First-principles data

According to r2SCAN meta-GGA, a randomly substituted solid solution of Ni1.5Cu1.5Pt [No. 221] has an atomic volume of 12.2 Å³/atom.
At the HSE06 hybrid DFT level, SrCaCrF7(100) surface [No. 62] (F termination above CaF4, from the bulk band edges) shows an ionization potential of 8.05 eV.
According to r²SCAN+rVV10 with HSE06 band edges, a selenium interstitial (Se_i) in TlDySe2 [No. 166] (growth conditions giving the lowest defect formation energy) (remark: further charges may be stable) has a defect formation enthalpy with the Fermi energy at midgap of 1.44 eV.
At the r²SCAN+rVV10 level, KSn2Cl5(001) surface [No. 140] (a half-occupied layer of K termination above 2 Cl, from the bulk band edges) shows an ionization potential of 5.36 eV.